First-principles data

When trigonal Nb4W3Mo2 (space group P-3m1) is calculated with r2SCAN+SOC, the mean atomic volume is 16.7 Å³ per atom.